Calculated properties

We ran TASK on r2SCAN geometries on anatase TiO2 (I41/amd) with Sb on 3.12% of the Ti sites (9.1×10²⁰ cm⁻³) (periodic array of neutral dopants, at the undoped r2SCAN lattice, no spin-orbit coupling) (remark: not checked against measurements) and found that its ΔE_VBM (doped minus undoped, host cores aligned) is -0.058 eV, its unfolded weight at the valence band edge Ev is 99 %, its percentage contribution of antimony to the valence band maximum (VBM) is 0.1 %, its dopant-induced CB edge shift (host-core reference) is 0.065 eV, its Bloch character retained by the conduction band edge is 95 % and its proportion of the CBM wavefunction residing on Sb is 0.1 %.

We ran LAK on r2SCAN geometries on heavily thallium-doped 4H-SiC (P6_3mc) with 1.56% carbon-site substitution (7.6×10²⁰ cm⁻³) (neutral impurity under periodic boundary conditions, hexagonal-layer site surrounded by 4 Si, site-symmetry group 3m, cell held at the undoped r2SCAN lattice, without spin-orbit coupling) (remark: not checked against measurements; another form is close in energy, and other methods may prefer it) and found that its ΔE_VBM (doped minus undoped, host cores aligned) is -0.113 eV, its unfolded weight at the valence band edge Ev is 86 %, its percentage contribution of thallium to the valence band maximum (VBM) is 0.6 %, its valence band edge spin splitting (minority minus majority) is 0.012 eV, its dopant-induced CB edge shift (host-core reference) is -0.006 eV and its Bloch character retained by the conduction band edge is 93 %.

We ran HSE06 on r2SCAN geometries on 3C-SiC (space group F-43m) doped with 3.0×10²¹ cm⁻³ Pb occupying 6.25% of the Si sites (neutral dopants in a periodic supercell, undoped r2SCAN lattice parameters, without SOC) (remark: not checked against measurements) and found that its ΔE_VBM (doped minus undoped, host cores aligned) is 0.051 eV, its unfolded weight at the valence band edge Ev is 81 %, its percentage contribution of lead to the valence band maximum (VBM) is 6.6 %, its dopant-induced CB edge shift (host-core reference) is 0.099 eV, its Bloch character retained by the conduction band edge is 93 % and its proportion of the CBM wavefunction residing on Pb is 6.2 %.

When ZnSe (F-43m) with P on 3.12% of the Se sites (6.9×10²⁰ cm⁻³) (periodic array of neutral dopants, at the undoped r2SCAN lattice, no spin-orbit coupling) is calculated with HSE06 on r2SCAN geometries (remark: not checked against measurements), the ΔE_VBM (doped minus undoped, host cores aligned) is 0.154 eV, the unfolded weight at the valence band edge Ev is 90 %, the percentage contribution of phosphorus to the valence band maximum (VBM) is 9.3 %, the dopant-induced CB edge shift (host-core reference) is 0.078 eV, the Bloch character retained by the conduction band edge is 99 % and the proportion of the CBM wavefunction residing on P is 1.5 %.

We ran TASK on r2SCAN geometries on AlSb (F-43m) with Si on 1.56% of the Sb sites (2.7×10²⁰ cm⁻³) (periodic array of neutral dopants, at the undoped r2SCAN+rVV10 lattice, no spin-orbit coupling) (remark: not checked against measurements) and found that its ΔE_VBM (doped minus undoped, host cores aligned) is 0.045 eV, its unfolded weight at the valence band edge Ev is 98 %, its percentage contribution of silicon to the valence band maximum (VBM) is 1.6 %, its dopant-induced CB edge shift (host-core reference) is 0.019 eV, its Bloch character retained by the conduction band edge is 100 % and its proportion of the CBM wavefunction residing on Si is 0.4 %.

When AlP (F-43m) at a substitutional Mg doping level of 7.6×10²⁰ cm⁻³ (Al-site dopant fraction x = 3.12%) (neutral dopants in a periodic supercell, undoped r2SCAN lattice parameters, without SOC) is calculated with HSE06 on r2SCAN geometries (remark: not checked against measurements), the ΔE_VBM (doped minus undoped, host cores aligned) is 0.107 eV, the unfolded weight at the valence band edge Ev is 91 %, the percentage contribution of magnesium to the valence band maximum (VBM) is 0.9 %, the dopant-induced CB edge shift (host-core reference) is 0.049 eV, the Bloch character retained by the conduction band edge is 99 % and the proportion of the CBM wavefunction residing on Mg is 0.5 %.

When InP (F-43m) at a substitutional Hg doping level of 6.1×10²⁰ cm⁻³ (In-site dopant fraction x = 3.12%) (neutral dopant repeated periodically, cell clamped at the dopant-free r2SCAN+rVV10 lattice, SO coupling ignored) is calculated with TASK on r2SCAN geometries (remark: not checked against measurements), the ΔE_VBM (doped minus undoped, host cores aligned) is 0.128 eV, the unfolded weight at the valence band edge Ev is 93 %, the percentage contribution of mercury to the valence band maximum (VBM) is 4.2 %, the dopant-induced CB edge shift (host-core reference) is 0.032 eV, the Bloch character retained by the conduction band edge is 100 % and the proportion of the CBM wavefunction residing on Hg is 1.3 %.

We ran HSE06 on r2SCAN geometries on wz-CdSe (P6_3mc) with In substituting on 6.25% of the Cd sites, 1.1×10²¹ cm⁻³ (neutral dopant repeated periodically, cell clamped at the dopant-free r2SCAN+rVV10 lattice, SO coupling ignored) (remark: not checked against measurements) and found that its ΔE_VBM (doped minus undoped, host cores aligned) is -0.051 eV, its unfolded weight at the valence band edge Ev is 93 %, its percentage contribution of indium to the valence band maximum (VBM) is 0.2 %, its dopant-induced CB edge shift (host-core reference) is -0.341 eV, its Bloch character retained by the conduction band edge is 89 % and its proportion of the CBM wavefunction residing on In is 15 %.

When hexagonal MoSe2 (2H, P63/mmc) with 6.25% O occupancy of the Se site (2.0×10²¹ O atoms/cm³) (periodically doped bulk layered solid, neutral dopants, cell held at the pristine r2SCAN+rVV10 size and shape, no spin-orbit interaction) is calculated with HSE06 on r2SCAN+rVV10 geometries (remark: not checked against measurements), the ΔE_VBM (doped minus undoped, host cores aligned) is 0.153 eV, the unfolded weight at the valence band edge Ev is 84 %, the percentage contribution of oxygen to the valence band maximum (VBM) is 7.4 %, the dopant-induced CB edge shift (host-core reference) is 0.124 eV, the Bloch character retained by the conduction band edge is 87 % and the proportion of the CBM wavefunction residing on O is 1.1 %.

We ran r2SCAN on diamond (Fd-3m) with Si on 3.12% of the C sites (5.5×10²¹ cm⁻³) (periodic array of neutral dopants, at the undoped r2SCAN lattice, no spin-orbit coupling) (remark: not checked against measurements) and found that its ΔE_VBM (doped minus undoped, host cores aligned) is 0.215 eV, its unfolded weight at the valence band edge Ev is 91 %, its percentage contribution of silicon to the valence band maximum (VBM) is 5.7 %, its dopant-induced CB edge shift (host-core reference) is -0.076 eV, its Bloch character retained by the conduction band edge is 95 % and its proportion of the CBM wavefunction residing on Si is 8.6 %.

When R3m-structured InGaZnO4 with 4.9×10²⁰ Ti atoms per cubic centimeter in place of 4% of its In atoms (periodically doped crystal, Ga and Zn segregated by layer, neutral dopants, cell held at the pristine r2SCAN size and shape, no spin-orbit interaction) is calculated with LAK on r2SCAN geometries (remark: not checked against measurements), the ΔE_VBM (doped minus undoped, host cores aligned) is 0.004 eV, the unfolded weight at the valence band edge Ev is 99 %, the percentage contribution of titanium to the valence band maximum (VBM) is 0.0 %, the dopant-induced CB edge shift (host-core reference) is 0.018 eV, the Bloch character retained by the conduction band edge is 99 % and the proportion of the CBM wavefunction residing on Ti is 0.7 %.

We ran HSE06 on r2SCAN geometries on GaP (space group F-43m) doped with Si to 1.5×10²¹ cm⁻³ (6.25% substitution of P) (neutral dopants in a periodic supercell, undoped r2SCAN lattice parameters, without SOC) (remark: not checked against measurements) and found that its ΔE_VBM (doped minus undoped, host cores aligned) is 0.283 eV, its unfolded weight at the valence band edge Ev is 89 %, its percentage contribution of silicon to the valence band maximum (VBM) is 8.1 %, its dopant-induced CB edge shift (host-core reference) is 0.053 eV, its Bloch character retained by the conduction band edge is 99 % and its proportion of the CBM wavefunction residing on Si is 1.3 %.